First-principles data

r²SCAN+rVV10 gives the ligand transfer F* + AlCl(CH3)2 → CH3* + AlFCl(CH3), which hands CH3 to a top Y atom (originally bonded to 3 O and 3 F) on F-terminated bixbyite Y$_{2}$O$_{3}$(111) (3.1 F nm⁻²) (1.94 nm² surface cell) (remark: the ligand ends on another atom) a carbon-yttrium distance in the product between the atoms that were meant to bond of 5.85 Å.